compound & functional & remark & E$_{diss}$ at 0 K [eV] \\
\hline
gas-phase dissociation InMe(NEtMe)⁺ → In(NEtMe) + CH3⁺ & ωB97M-V//ωB97X-D3(BJ) & not checked against measurements & 4.67 \\
gas-phase dissociation SiH3(OCH2CF3)⁺ (in loosely held pieces) → SiH2(OCH2CF3) + H⁺ & ωB97M-V//ωB97X-D3(BJ) & not checked against measurements & 7.06 \\
gas-phase dissociation Mg(iPr)Cl⁻ → MgCl + iPr⁻ & ωB97M-V//ωB97X-D3(BJ) & not checked against measurements & 3.04 \\
unimolecular decomposition of the isolated Ir(C$_2$H$_4$)(CO) cation to Ir(CO) + C$_2$H$_4$⁺ & ωB97M-V//ωB97X-D3(BJ) & not checked against measurements & 4.14 \\
gas-phase dissociation SeCl(NMe2)⁺ → SeCl + NMe2⁺ & ωB97M-V//ωB97X-D3(BJ) & not checked against measurements; a ground state's spin is unsure; the ion is taken intact, though it has a lower isomer & 2.96 \\
gas-phase dissociation InH3(OH2)⁺ (in loosely held pieces) → InH3⁺ (as loosely held pieces) + H2O & ωB97M-V//ωB97X-D3(BJ) & not checked against measurements & 1.22 \\
breakup of the free negative ion CFCl$_2$Br⁻ into CCl$_2$Br and F⁻ fragments & ωB97M-V//ωB97X-D3(BJ) & not checked against measurements & 2.40 \\
dissociation of HfCl$_2$Br⁻ into HfClBr⁻ and Cl in the gas phase & ωB97M-V//ωB97X-D3(BJ) & not checked against measurements & 5.10 \\